DFT results

crystal	symmetry	case	method	result
RbV$_{2}$SbO$_{8}$	Pnma	121Sb Mössbauer resonance	r2SCAN	δ$_{IS}$ (Sb, rel. to InSb) 9.01 mm/s; quadrupole coupling eQV_zz at the Sb site -0.65 mm/s; principal component of the electric field gradient at the antimony site 1.49 ×10²¹ V/m²; (V$_{xx}$ − V$_{yy}$)/V$_{zz}$ at the Sb site 0.42
GdGa$_{2}$	P6/mmm	-	r2SCAN	net spin moment 0.00 Bohr magnetons per atom
SrAgZnGa$_{2}$	I$\bar{4}$m2	-	r2SCAN	number of 4d electrons per silver atom in filled states 9.8; occupied Ag 4d band center relative to the Fermi level -5.17 eV; number of 3d electrons per zinc atom in filled states 10; occupied Zn 3d band center relative to the Fermi level -7.35 eV; number of 4s electrons per gallium atom in filled states 1.4; occupied Ga 4s band center relative to the Fermi level -6.32 eV
YPdGa$_{2}$Al	I$\bar{4}$m2	-	r2SCAN	atomic volume 18.1 Å^3/atom
PdGa$_{12}$Al$_{6}$	R$\bar{3}$	-	r2SCAN	number of 3p electrons per aluminum atom in filled states 2.0; occupied Al 3p band center relative to the Fermi level -4.41 eV
NbV2Al	P4/mmm	-	r2SCAN	atomic volume 15.5 Å^3/atom
TlGdOSe	P4/nmm	-	r2SCAN+rVV10	atomic volume 22.2 Å^3/atom
TbNi4Au intermetallic	F-43m	197Au Mössbauer spectrum	r2SCAN	gold quadrupole splitting Δ 0.00 mm/s